Relaxed structures from a DFT study of W on Ir's site at the 1/2⟨110⟩ 60° dislocation in Ir (Fm-3m)

They can include metastable forms and reference structures, such as a clean host or a free molecule. Learned potentials proposed many of the starting structures, and made any amorphous part.

The defect in the dipole's cell (Ir629W), relaxed in PBEsol with the first 420 atoms held:
630
Lattice="41.2196 0 -0.6772 1.2199 26.5685 0.7014 0 0 8.1259" pbc="T T T"
Ir 24.336 1.26 -0.314
Ir 35.643 3.057 -0.193
Ir 30.854 3.17 -0.224
Ir 26.027 3.374 -0.24
Ir 32.51 5.323 -0.163
Ir 27.737 5.492 -0.171
Ir 22.82 5.698 -0.175
Ir 40.429 3.069 -0.131
Ir 37.247 5.254 -0.142
Ir 34.148 7.5 -0.118
Ir 38.822 7.468 -0.115
Ir 29.502 7.641 -0.119
Ir 24.94 7.872 -0.109
Ir 20.484 8.04 -0.073
Ir 26.536 10.019 -0.053
Ir 16.011 7.983 0.024
Ir 21.998 10.23 -0.01
Ir 23.564 12.403 0.025
Ir 17.475 10.246 0.074
Ir 19.005 12.484 0.07
Ir 15.953 14.682 0.139
Ir 20.551 14.695 0.09
Ir 22.118 16.889 0.12
Ir 12.946 10.178 0.213
Ir 14.444 12.432 0.158
Ir 11.351 14.57 0.23
Ir 23.715 19.074 0.159
Ir 11.497 7.925 0.259
Ir 9.859 12.287 0.304
Ir 23.893 25.694 0.313
Ir 8.376 9.992 0.387
Ir 5.27 12.09 0.448
Ir 6.76 14.384 0.36
Ir 2.274 7.549 0.544
Ir 6.922 7.704 0.468
Ir 3.773 9.811 0.503
Ir 2.463 0.949 0.604
Ir 3.997 3.19 0.607
Ir 0.762 5.301 0.563
Ir 5.506 5.436 0.586
Ir 7.292 1.122 0.678
Ir 8.803 3.365 0.669
Ir 10.305 5.602 0.677
Ir 12.145 1.304 0.775
Ir 17.028 1.386 0.948
Ir 13.699 3.519 0.879
Ir 21.9 1.357 1.022
Ir 18.641 3.585 1.041
Ir 26.766 1.15 1.052
Ir 33.252 3.097 1.143
Ir 28.447 3.265 1.122
Ir 23.597 3.489 1.104
Ir 15.245 5.711 1.092
Ir 38.034 3.048 1.187
Ir 34.88 5.274 1.2
Ir 39.614 5.263 1.228
Ir 30.131 5.398 1.186
Ir 25.317 5.599 1.183
Ir 20.22 5.746 1.175
Ir 36.484 7.469 1.239
Ir 41.159 7.496 1.235
Ir 31.819 7.558 1.235
Ir 27.206 7.746 1.238
Ir 18.258 8.008 1.315
Ir 22.705 7.995 1.259
Ir 24.265 10.141 1.319
Ir 19.733 10.259 1.379
Ir 25.842 12.299 1.363
Ir 21.284 12.469 1.398
Ir 22.851 14.649 1.43
Ir 5.482 23.209 1.39
Ir 6.988 25.452 1.382
Ir 13.752 7.978 1.495
Ir 15.216 10.219 1.49
Ir 16.726 12.467 1.462
Ir 13.652 14.636 1.533
Ir 18.251 14.704 1.465
Ir 15.171 16.891 1.512
Ir 19.802 16.921 1.481
Ir 12.038 19.034 1.535
Ir 16.707 19.131 1.51
Ir 21.382 19.122 1.511
Ir 8.789 21.141 1.481
Ir 13.537 21.285 1.504
Ir 18.272 21.353 1.531
Ir 10.291 23.387 1.456
Ir 15.081 23.522 1.514
Ir 11.82 25.629 1.454
Ir 12.154 12.372 1.579
Ir 9.054 14.484 1.645
Ir 10.546 16.768 1.584
Ir 7.398 18.868 1.626
Ir 23.007 21.306 1.554
Ir 24.653 23.467 1.613
Ir 19.867 23.557 1.579
Ir 16.652 25.742 1.564
Ir 21.483 25.749 1.647
Ir 9.222 7.81 1.74
Ir 10.664 10.097 1.656
Ir 7.565 12.187 1.735
Ir 5.95 16.577 1.71
Ir 26.309 25.604 1.682
Ir 6.079 9.893 1.807
Ir 4.466 14.286 1.794
Ir 0.049 0.886 1.904
Ir 1.602 3.119 1.934
Ir 3.131 5.362 1.928
Ir 4.603 7.618 1.871
Ir 1.461 9.747 1.895
Ir 2.972 12.011 1.86
Ir 4.875 1.031 1.997
Ir 6.399 3.274 1.99
Ir 7.892 5.521 1.958
Ir 9.719 1.218 2.072
Ir 11.224 3.461 2.081
Ir 14.583 1.353 2.225
Ir 19.468 1.397 2.347
Ir 16.165 3.555 2.34
Ir 12.782 5.647 2.277
Ir 24.336 1.26 2.395
Ir 21.138 3.581 2.435
Ir 35.643 3.057 2.515
Ir 30.854 3.17 2.485
Ir 26.027 3.374 2.469
Ir 32.51 5.323 2.546
Ir 27.737 5.492 2.538
Ir 17.706 5.741 2.507
Ir 22.82 5.698 2.534
Ir 40.429 3.069 2.577
Ir 37.247 5.254 2.567
Ir 34.148 7.5 2.59
Ir 38.822 7.468 2.594
Ir 29.502 7.641 2.589
Ir 24.94 7.872 2.6
Ir 20.484 8.04 2.636
Ir 16.011 7.983 2.732
Ir 26.536 10.019 2.656
Ir 21.998 10.23 2.698
Ir 23.564 12.403 2.733
Ir 4.559 25.355 2.693
Ir 17.475 10.246 2.783
Ir 19.005 12.484 2.778
Ir 15.953 14.682 2.848
Ir 20.551 14.695 2.799
Ir 17.486 16.921 2.847
Ir 22.118 16.889 2.828
Ir 6.395 21.055 2.807
Ir 11.166 21.22 2.848
Ir 7.888 23.301 2.78
Ir 12.688 23.464 2.837
Ir 9.407 25.544 2.772
Ir 12.946 10.178 2.922
Ir 14.444 12.432 2.867
Ir 11.351 14.57 2.938
Ir 12.857 16.839 2.896
Ir 9.711 18.96 2.923
Ir 14.371 19.093 2.871
Ir 19.045 19.142 2.863
Ir 23.715 19.074 2.867
Ir 15.905 21.333 2.87
Ir 20.639 21.343 2.898
Ir 17.475 23.554 2.904
Ir 14.233 25.7 2.857
Ir 11.497 7.925 2.968
Ir 9.859 12.287 3.013
Ir 8.244 16.68 2.993
Ir 22.258 23.529 2.953
Ir 23.893 25.694 3.022
Ir 19.07 25.762 2.969
Ir 8.376 9.992 3.096
Ir 6.76 14.384 3.069
Ir 5.106 18.754 3.079
Ir 6.922 7.704 3.177
Ir 3.773 9.811 3.212
Ir 5.27 12.09 3.156
Ir 2.463 0.949 3.312
Ir 3.997 3.19 3.316
Ir 0.762 5.301 3.272
Ir 5.506 5.436 3.295
Ir 2.274 7.549 3.253
Ir 7.292 1.122 3.386
Ir 8.803 3.365 3.377
Ir 10.305 5.602 3.386
Ir 12.145 1.304 3.484
Ir 13.699 3.519 3.587
Ir 17.028 1.386 3.657
Ir 21.9 1.357 3.731
Ir 18.641 3.585 3.749
Ir 26.766 1.15 3.761
Ir 28.447 3.265 3.831
Ir 23.597 3.489 3.813
Ir 15.245 5.711 3.801
Ir 38.034 3.048 3.895
Ir 33.252 3.097 3.852
Ir 34.88 5.274 3.908
Ir 39.614 5.263 3.937
Ir 30.131 5.398 3.894
Ir 25.317 5.599 3.892
Ir 20.22 5.746 3.883
Ir 36.484 7.469 3.947
Ir 41.159 7.496 3.944
Ir 31.819 7.558 3.943
Ir 27.206 7.746 3.947
Ir 18.258 8.008 4.023
Ir 22.705 7.995 3.968
Ir 24.265 10.141 4.028
Ir 19.733 10.259 4.088
Ir 25.842 12.299 4.071
Ir 21.284 12.469 4.106
Ir 22.851 14.649 4.139
Ir 5.482 23.209 4.098
Ir 6.988 25.452 4.091
Ir 13.752 7.978 4.203
Ir 15.216 10.219 4.199
Ir 16.726 12.467 4.17
Ir 13.652 14.636 4.241
Ir 18.251 14.704 4.174
Ir 15.171 16.891 4.221
Ir 19.802 16.921 4.19
Ir 12.038 19.034 4.244
Ir 16.707 19.132 4.218
Ir 21.382 19.122 4.219
Ir 8.789 21.141 4.19
Ir 13.537 21.285 4.213
Ir 18.272 21.353 4.239
Ir 10.291 23.387 4.164
Ir 15.081 23.522 4.222
Ir 11.82 25.629 4.163
Ir 12.154 12.372 4.288
Ir 10.546 16.768 4.292
Ir 7.398 18.868 4.335
Ir 23.007 21.306 4.263
Ir 24.653 23.467 4.322
Ir 19.867 23.557 4.287
Ir 16.652 25.742 4.273
Ir 9.222 7.81 4.449
Ir 10.664 10.097 4.365
Ir 7.565 12.187 4.444
Ir 9.054 14.484 4.353
Ir 5.95 16.577 4.419
Ir 26.309 25.604 4.39
Ir 21.483 25.749 4.355
Ir 6.079 9.893 4.516
Ir 4.466 14.286 4.503
Ir 0.049 0.886 4.613
Ir 1.602 3.119 4.642
Ir 3.131 5.362 4.637
Ir 4.603 7.618 4.579
Ir 1.461 9.747 4.604
Ir 2.972 12.011 4.569
Ir 4.875 1.031 4.705
Ir 6.399 3.274 4.699
Ir 7.892 5.521 4.667
Ir 9.719 1.218 4.78
Ir 11.224 3.461 4.79
Ir 14.583 1.353 4.933
Ir 16.165 3.555 5.048
Ir 12.782 5.647 4.985
Ir 24.336 1.26 5.103
Ir 19.468 1.397 5.056
Ir 21.138 3.581 5.144
Ir 35.643 3.057 5.224
Ir 30.854 3.17 5.194
Ir 26.027 3.374 5.178
Ir 27.737 5.492 5.246
Ir 17.706 5.741 5.216
Ir 22.82 5.698 5.243
Ir 40.429 3.069 5.286
Ir 32.51 5.323 5.254
Ir 37.247 5.254 5.275
Ir 34.148 7.5 5.299
Ir 38.822 7.468 5.302
Ir 29.502 7.641 5.298
Ir 24.94 7.872 5.308
Ir 20.484 8.04 5.344
Ir 16.011 7.983 5.441
Ir 26.536 10.019 5.365
Ir 21.998 10.23 5.407
Ir 23.564 12.403 5.442
Ir 4.559 25.355 5.402
Ir 17.475 10.246 5.492
Ir 19.005 12.484 5.487
Ir 20.551 14.695 5.508
Ir 22.118 16.889 5.537
Ir 6.395 21.055 5.516
Ir 7.888 23.301 5.489
Ir 12.688 23.464 5.546
Ir 9.407 25.544 5.481
Ir 12.946 10.178 5.63
Ir 14.444 12.432 5.576
Ir 11.351 14.57 5.647
Ir 15.953 14.682 5.556
Ir 12.857 16.839 5.605
Ir 17.486 16.921 5.556
Ir 9.711 18.96 5.631
Ir 14.371 19.093 5.58
Ir 19.045 19.142 5.572
Ir 23.715 19.074 5.576
Ir 11.166 21.22 5.557
Ir 15.905 21.333 5.579
Ir 20.639 21.343 5.607
Ir 17.475 23.554 5.613
Ir 14.233 25.7 5.565
Ir 11.497 7.925 5.676
Ir 9.859 12.287 5.722
Ir 8.244 16.68 5.702
Ir 22.258 23.529 5.662
Ir 23.893 25.694 5.73
Ir 19.07 25.762 5.678
Ir 8.376 9.992 5.804
Ir 6.76 14.384 5.778
Ir 5.106 18.754 5.788
Ir 6.922 7.704 5.885
Ir 3.773 9.811 5.921
Ir 5.27 12.09 5.865
Ir 2.463 0.949 6.021
Ir 3.997 3.19 6.024
Ir 0.762 5.301 5.981
Ir 5.506 5.436 6.003
Ir 2.274 7.549 5.961
Ir 7.292 1.122 6.095
Ir 8.803 3.365 6.086
Ir 10.305 5.602 6.094
Ir 12.145 1.304 6.192
Ir 13.699 3.519 6.296
Ir 17.028 1.386 6.366
Ir 21.9 1.357 6.439
Ir 26.766 1.15 6.47
Ir 28.447 3.265 6.539
Ir 23.597 3.489 6.521
Ir 18.641 3.585 6.458
Ir 15.245 5.711 6.509
Ir 38.034 3.048 6.604
Ir 33.252 3.097 6.561
Ir 34.88 5.274 6.617
Ir 39.614 5.263 6.645
Ir 30.131 5.398 6.603
Ir 25.317 5.599 6.6
Ir 20.22 5.746 6.592
Ir 36.484 7.469 6.656
Ir 41.159 7.496 6.652
Ir 31.819 7.558 6.652
Ir 27.206 7.746 6.655
Ir 18.258 8.008 6.732
Ir 22.705 7.995 6.677
Ir 24.265 10.141 6.737
Ir 19.733 10.259 6.796
Ir 25.842 12.299 6.78
Ir 21.284 12.469 6.815
Ir 22.851 14.649 6.848
Ir 5.482 23.209 6.807
Ir 6.988 25.452 6.799
Ir 13.752 7.978 6.912
Ir 15.216 10.219 6.908
Ir 16.726 12.467 6.879
Ir 18.251 14.704 6.882
Ir 15.171 16.891 6.929
Ir 19.802 16.921 6.899
Ir 16.707 19.132 6.927
Ir 21.382 19.122 6.928
Ir 8.789 21.141 6.899
Ir 13.537 21.285 6.922
Ir 18.272 21.353 6.948
Ir 10.291 23.387 6.873
Ir 15.081 23.522 6.931
Ir 11.82 25.629 6.871
Ir 12.154 12.372 6.997
Ir 13.652 14.636 6.95
Ir 10.546 16.768 7.001
Ir 7.398 18.868 7.043
Ir 12.038 19.034 6.952
Ir 23.007 21.306 6.971
Ir 24.653 23.467 7.03
Ir 19.867 23.557 6.996
Ir 16.652 25.742 6.982
Ir 10.664 10.097 7.074
Ir 9.054 14.484 7.062
Ir 5.95 16.577 7.128
Ir 26.309 25.604 7.099
Ir 21.483 25.749 7.064
Ir 9.222 7.81 7.158
Ir 6.079 9.893 7.224
Ir 7.565 12.187 7.153
Ir 4.466 14.286 7.211
Ir 0.049 0.886 7.322
Ir 3.131 5.362 7.346
Ir 4.603 7.618 7.288
Ir 1.461 9.747 7.313
Ir 2.972 12.011 7.277
Ir 4.875 1.031 7.414
Ir 1.602 3.119 7.351
Ir 6.399 3.274 7.407
Ir 7.892 5.521 7.376
Ir 9.719 1.218 7.489
Ir 11.224 3.461 7.498
Ir 14.583 1.353 7.642
Ir 12.782 5.647 7.694
Ir 19.468 1.397 7.765
Ir 16.165 3.555 7.757
Ir 21.138 3.581 7.852
Ir 17.706 5.741 7.925
Ir 4.559 25.355 8.11
Ir 6.395 21.055 8.225
Ir 7.888 23.301 8.198
Ir 9.407 25.544 8.19
Ir 12.857 16.839 8.313
Ir 17.486 16.921 8.265
Ir 9.711 18.96 8.34
Ir 14.371 19.093 8.289
Ir 19.045 19.142 8.28
Ir 11.166 21.22 8.266
Ir 15.905 21.333 8.287
Ir 20.639 21.343 8.316
Ir 12.688 23.464 8.254
Ir 17.475 23.554 8.321
Ir 14.233 25.7 8.274
Ir 8.244 16.68 8.411
Ir 22.258 23.529 8.371
Ir 19.07 25.762 8.387
Ir 5.106 18.754 8.497
Ir 34.021 0.874 -0.26
Ir 29.193 1.037 -0.292
Ir 38.854 0.859 -0.189
Ir 35.734 9.694 -0.084
Ir 40.365 9.704 -0.111
Ir 31.114 9.807 -0.073
Ir 37.29 11.905 -0.062
Ir 38.817 14.142 -0.054
Ir 40.332 16.384 -0.074
Ir 41.802 18.626 -0.056
Ir 32.694 11.981 -0.034
Ir 28.115 12.178 -0.008
Ir 34.264 14.165 0.003
Ir 29.701 14.342 0.034
Ir 35.807 16.388 0.047
Ir 25.143 14.569 0.064
Ir 31.275 16.495 0.082
Ir 26.721 16.737 0.108
Ir 32.836 18.621 0.128
Ir 37.288 18.601 0.106
Ir 28.329 18.898 0.16
Ir 35.327 20.882 0.184
Ir 30.191 21.04 0.213
Ir 25.384 21.24 0.206
Ir 40.252 20.884 0.269
Ir 31.913 23.14 0.292
Ir 27.059 23.378 0.269
Ir 28.736 25.495 0.339
Ir 3.662 16.477 0.445
Ir 36.875 23.043 0.35
Ir 38.481 25.228 0.43
Ir 33.603 25.274 0.369
Ir 2.17 14.211 0.516
Ir 41.789 23.076 0.47
Ir 0.669 11.954 0.553
Ir 31.611 0.94 1.075
Ir 36.436 0.851 1.121
Ir 33.421 9.737 1.276
Ir 38.05 9.682 1.259
Ir 28.819 9.907 1.289
Ir 34.991 11.932 1.309
Ir 39.588 11.919 1.265
Ir 30.399 12.07 1.333
Ir 36.541 14.135 1.332
Ir 41.1 14.163 1.254
Ir 38.073 16.366 1.337
Ir 3.975 20.984 1.346
Ir 2.136 25.279 1.273
Ir 31.971 14.212 1.374
Ir 27.427 14.462 1.405
Ir 33.551 16.412 1.416
Ir 39.543 18.626 1.396
Ir 29.006 16.624 1.451
Ir 24.424 16.827 1.468
W 35.039 18.645 1.479
Ir 30.603 18.774 1.506
Ir 26.032 19 1.513
Ir 32.719 20.92 1.564
Ir 37.8 20.874 1.588
Ir 27.775 21.15 1.564
Ir 29.477 23.267 1.632
Ir 34.378 23.046 1.663
Ir 39.336 23.052 1.744
Ir 36.04 25.224 1.747
Ir 31.165 25.379 1.705
Ir 40.919 25.245 1.849
Ir 1.382 16.41 1.885
Ir 2.836 18.653 1.852
Ir 34.022 0.874 2.448
Ir 29.193 1.037 2.417
Ir 1.483 20.937 2.43
Ir 38.854 0.858 2.521
Ir 35.734 9.695 2.622
Ir 40.365 9.704 2.598
Ir 31.114 9.807 2.636
Ir 37.29 11.906 2.642
Ir 40.332 16.384 2.635
Ir 41.803 18.625 2.648
Ir 32.693 11.979 2.678
Ir 28.116 12.177 2.701
Ir 38.816 14.142 2.657
Ir 34.264 14.168 2.709
Ir 29.702 14.343 2.746
Ir 35.808 16.386 2.724
Ir 3.049 23.115 2.667
Ir 25.143 14.569 2.772
Ir 31.274 16.494 2.788
Ir 26.722 16.737 2.815
Ir 37.291 18.596 2.795
Ir 32.835 18.619 2.855
Ir 28.329 18.897 2.863
Ir 35.309 20.881 2.939
Ir 30.194 21.041 2.916
Ir 25.383 21.24 2.915
Ir 40.251 20.884 2.982
Ir 31.914 23.144 2.991
Ir 27.059 23.378 2.978
Ir 28.736 25.495 3.047
Ir 36.869 23.037 3.052
Ir 38.481 25.228 3.14
Ir 33.605 25.275 3.071
Ir 2.17 14.211 3.224
Ir 3.662 16.477 3.154
Ir 41.789 23.075 3.18
Ir 0.669 11.953 3.261
Ir 36.434 0.85 3.83
Ir 31.612 0.939 3.784
Ir 33.421 9.735 3.984
Ir 38.049 9.687 3.969
Ir 28.818 9.902 3.998
Ir 34.99 11.925 4.016
Ir 39.589 11.917 3.973
Ir 30.399 12.068 4.043
Ir 36.544 14.118 4.048
Ir 41.101 14.162 3.962
Ir 2.135 25.279 3.982
Ir 31.982 14.233 4.081
Ir 27.426 14.462 4.114
Ir 33.546 16.399 4.127
Ir 38.069 16.367 4.05
Ir 39.55 18.625 4.111
Ir 3.977 20.984 4.055
Ir 29.004 16.625 4.16
Ir 24.424 16.827 4.177
Ir 35.064 18.568 4.157
Ir 30.588 18.78 4.226
Ir 26.032 19 4.223
Ir 32.668 20.932 4.273
Ir 37.793 20.868 4.297
Ir 27.778 21.15 4.271
Ir 29.478 23.27 4.339
Ir 34.349 23.059 4.378
Ir 31.167 25.379 4.411
Ir 39.327 23.05 4.453
Ir 36.036 25.223 4.456
Ir 1.382 16.41 4.594
Ir 2.836 18.653 4.562
Ir 40.916 25.243 4.558
Ir 29.193 1.036 5.125
Ir 1.492 20.938 5.139
Ir 34.022 0.876 5.157
Ir 38.851 0.857 5.228
Ir 35.733 9.692 5.332
Ir 40.366 9.704 5.306
Ir 31.114 9.807 5.345
Ir 40.334 16.379 5.343
Ir 37.29 11.906 5.352
Ir 32.692 11.981 5.385
Ir 28.117 12.179 5.41
Ir 38.822 14.139 5.364
Ir 34.262 14.16 5.421
Ir 41.798 18.628 5.36
Ir 3.053 23.116 5.376
Ir 29.705 14.345 5.453
Ir 25.143 14.569 5.481
Ir 35.813 16.361 5.45
Ir 31.278 16.506 5.498
Ir 26.72 16.737 5.525
Ir 37.283 18.601 5.516
Ir 32.849 18.643 5.553
Ir 28.327 18.898 5.575
Ir 35.239 20.864 5.621
Ir 30.191 21.047 5.628
Ir 25.387 21.241 5.623
Ir 40.25 20.89 5.689
Ir 31.905 23.15 5.704
Ir 27.06 23.379 5.686
Ir 36.838 23.024 5.761
Ir 38.469 25.219 5.848
Ir 33.601 25.276 5.784
Ir 28.735 25.495 5.756
Ir 2.17 14.211 5.933
Ir 3.663 16.476 5.862
Ir 41.794 23.075 5.889
Ir 0.669 11.954 5.97
Ir 36.433 0.849 6.538
Ir 31.612 0.939 6.492
Ir 33.421 9.735 6.693
Ir 38.049 9.687 6.675
Ir 28.818 9.903 6.706
Ir 34.991 11.924 6.726
Ir 39.589 11.917 6.683
Ir 36.544 14.116 6.743
Ir 41.101 14.162 6.673
Ir 2.137 25.28 6.69
Ir 30.399 12.069 6.751
Ir 31.981 14.235 6.794
Ir 27.426 14.461 6.822
Ir 33.548 16.403 6.829
Ir 38.07 16.366 6.753
Ir 39.553 18.62 6.8
Ir 3.975 20.984 6.764
Ir 29.004 16.624 6.867
Ir 24.424 16.827 6.886
Ir 35.059 18.581 6.915
Ir 30.589 18.777 6.914
Ir 26.032 18.999 6.929
Ir 32.654 20.928 6.981
Ir 37.801 20.868 7.005
Ir 27.777 21.15 6.982
Ir 29.478 23.27 7.049
Ir 34.342 23.056 7.079
Ir 31.168 25.377 7.124
Ir 39.335 23.051 7.159
Ir 36.034 25.22 7.164
Ir 1.382 16.41 7.303
Ir 2.837 18.652 7.266
Ir 40.918 25.245 7.266
Ir 1.491 20.937 7.849
Ir 3.051 23.116 8.085
